We ran DFT-HSE06 on α-Mg₂C₃ and found that its calculated bandgap is 2.41 eV. We ran r2SCAN+rVV10 on Li₂MgGeSe₄ [Pmn2₁, #31] and found that its net spin moment is 0.00 μ_B/atom.